rev-vdW-DF2 gives NbCp2 adsorbed on Si-terminated NbSi2(10-12) a closest Nb(ads)–Si(surf) contact of 2.57 Å, a minimum Nb-Nb bond length between adsorbate and surface of 2.93 Å, a closest C(ads)–Si(surf) contact of 1.97 Å, a closest C(ads)–Nb(surf) contact of 2.46 Å, a r_max(C–C), adsorbate-internal bonds of 1.50 Å and a largest Nb-C bond length inside the adsorbate of 2.50 Å.